compound  space group  system  theory  ionization potential [eV]
(001)-oriented monoclinic Ba4 Cl4 Si1 surface  #12  9.7 Å thick film  r²SCAN  2.72